r2SCAN gives the (001) KTP-type silver titanyl phosphate surface a surface energy of 0.77 J/m2. r2SCAN+U predicts that the (001) surface of NiGa2O4 in Imma has a surface energy of 1.55 J/m2. r2SCAN+rVV10 gives the (11-3) surface of Pb5Bi4 in C2/m a surface energy of 0.45 J/m2. r2SCAN+U+rVV10 predicts that the (100) surface of Ni4Nb2O9 in Pbcn has a surface energy of 1.42 J/m2. r2SCAN+rVV10 gives the (011) Sc<sub>7</sub>As<sub>2</sub>Te<sub>2</sub> surface in Imm2, No. 44 a surface energy of 1.12 J/m2. r2SCAN predicts that the (010) SrTi<sub>5</sub>O<sub>11</sub> surface in P2<sub>1</sub>/c, No. 14 has a surface energy of 1.09 J/m2. r2SCAN predicts that the (121) V<sub>6</sub>Si<sub>5</sub> surface in Ibam, No. 72 has a surface energy of 2.27 J/m2. r2SCAN+rVV10 predicts that the (111) ScNi surface in Pm-3m, No. 221 (no spin) has a surface energy of 1.87 J/m2. r2SCAN predicts that the (10-10) Nb<sub>2</sub>Be<sub>3</sub>Al surface in P6<sub>3</sub>/mmc, No. 194 has a surface energy of 2.61 J/m2. r2SCAN gives the (21-30) BaPd<sub>5</sub> surface in P6/mmm, No. 191 a surface energy of 1.28 J/m2. r2SCAN gives the (110) cubic antiperovskite Sr<sub>3</sub>AsN surface (remark: may be polar) a surface energy of 1.31 J/m2. r2SCAN predicts that the (1-34) CaMg<sub>8</sub>Hg<sub>3</sub>S<sub>12</sub> surface in P1, No. 1 has a surface energy of 0.55 J/m2.